Simulation summary

* CrVO4-type PVO4, neutral antisite P on the vanadium sublattice, 36-atom cell, chemical potentials of the pure elements: r²SCAN (remark: not the ground state) formation energy E_f 5.78 eV
* rhombohedral Hf5Ga2N3 in R-3m, No. 166, neutral Hf vacancy (site 3 of 3), 40-atom cell, chemical potentials of the pure elements: MACE-MPA-0 (machine-learned potential) formation energy E_f 2.35 eV
* trigonal IrAg2CuAl4 in P3m1, No. 156, neutral antisite Ir on the Al sublattice (next to 3 Ir), 32-atom cell, chemical potentials of the pure elements: r²SCAN formation energy E_f 1.28 eV
* monoclinic W3MoS5Te3 in Pm, No. 6, neutral S vacancy (site 2 of 5), 24-atom cell, chemical potentials of the pure elements: r2SCAN+rVV10 formation energy E_f 3.84 eV
* Ba2Mg4Sn3Sb in P-4m2, neutral Sb-on-Mg antisite (site 1 of 3), 40-atom cell, from the pure elements: SevenNet-l3i5 (machine-learned potential) formation energy E_f 0.80 eV
* trigonal LaYGa2Al2 in P-3m1, No. 164, neutral native La interstitial, 24-atom cell, chemical potentials of the pure elements: r²SCAN formation energy E_f 1.92 eV
* Y4Sb3S in Cmmm, neutral Y interstitial, 32-atom cell, from the pure elements: optB88-vdW (remark: doubtful: it includes the strain energy of another functional's geometry) formation energy E_f 3.16 eV
* PdSeO3, neutral Se vacancy in a sheet, 40-atom cell, from the pure elements: MS-PBEl (remark: doubtful: it includes the strain energy of another functional's geometry) formation energy E_f 2.95 eV
* MgSc2TaN4 in P2/m, neutral N vacancy (next to 2 Mg, 3 Sc and 1 Ta), 32-atom cell, from the pure elements: PET-OMAD-S (machine-learned potential) formation energy E_f 3.83 eV
* Y3CuSiSe7 in P63, neutral Li interstitial, 24-atom cell, from the pure elements: HSE06 (remark: doubtful: it includes the strain energy of another functional's geometry) formation energy E_f 0.79 eV
* rhombohedral Mg2VIn3S8 in R-3m, No. 166, neutral native vanadium interstitial, 28-atom cell, chemical potentials of the pure elements: GAM (remark: doubtful: it includes the strain energy of another functional's geometry) formation energy E_f 1.07 eV
* orthorhombic Ti2Pd2InSb in Fdd2, No. 43, neutral native Pd interstitial, 24-atom cell, chemical potentials of the pure elements: r2SCAN+D3(BJ)-ATM (remark: doubtful: it includes the strain energy of another functional's geometry) formation energy E_f -0.07 eV
* monoclinic CdZn5S5Se in Cm, No. 8, neutral antisite Se on the S sublattice (site 4 of 5), 36-atom cell, chemical potentials of the pure elements: r²SCAN formation energy E_f 0.25 eV
* Pd3AgCu2 in P4/mmm, neutral Ag vacancy, 24-atom cell, from the pure elements: r2SCAN+SOC formation energy E_f 1.68 eV
* hexagonal ScRh6As4 in P-6m2, No. 187, neutral As vacancy (6-fold site), 33-atom cell, chemical potentials of the pure elements: PBEsol formation energy E_f 2.54 eV
* tetragonal Ba2GeTe2F2 in P-4m2, No. 115, neutral F vacancy (site 1 of 2), 28-atom cell, chemical potentials of the pure elements: r²SCAN formation energy E_f 6.47 eV
* CaH2O2 in P21/c, neutral O vacancy (5-fold site), 40-atom cell, from the pure elements: r2SCAN+D3(BJ) (remark: doubtful: it includes the strain energy of another functional's geometry) formation energy E_f 4.31 eV
* hexagonal IrCu3 in P6_3/mmc, No. 194, neutral interstitial C, 24-atom supercell, Cu-rich conditions: MACE-MPA-0 (machine-learned potential) formation energy E_f 0.79 eV
* tetragonal Ni9AlGe2 in P4/mmm, No. 123, neutral antisite Al on the Ge sublattice, 48-atom cell, chemical potentials of the pure elements: SevenNet-0 (machine-learned potential) formation energy E_f -0.70 eV
* tetragonal Sc5RhPd4 in P4/mmm, No. 123, neutral Pd vacancy (8-fold site), 40-atom cell, chemical potentials of the pure elements: BEEF-vdW (remark: doubtful: it includes the strain energy of another functional's geometry) formation energy E_f 2.21 eV
* monoclinic Cd4ZnSeTe4 in Cm, No. 8, neutral Cd vacancy (site 2 of 4), 30-atom cell, chemical potentials of the pure elements: LDA (remark: doubtful: it includes the strain energy of another functional's geometry) formation energy E_f 2.73 eV
* Ga4Al2N5P in Cm, neutral P-on-Ga antisite (site 4 of 4), 36-atom cell, from the pure elements: PBEsol formation energy E_f 3.28 eV
* triclinic In3Al3P2Sb4 in P1, No. 1, neutral antisite P on the Al sublattice (site 1 of 3), 24-atom cell, chemical potentials of the pure elements: PET-MAD-S 1.6+D3(BJ) (machine-learned potential) formation energy E_f 2.26 eV
* Rh3Cu in I4/mmm, neutral Cu vacancy, 32-atom cell, Cu-rich: r²SCAN formation energy E_f 1.49 eV